Computed values

initially clean amorphous InGaZnO₄ after adsorption of 7.7 HBr/nm², 1.16 nm² supercell by r2SCAN+rVV10 (remark: a rebuilt layer, which a real surface needn't reach; from a provisional projection; one patch of a glass that a learned potential made) → mean Br-Ga ICOHP (added Br bonded to 1 Ga) -6.79 eV, mean Br-Ga bond order ICOBI (added Br bonded to 1 Ga) 0.95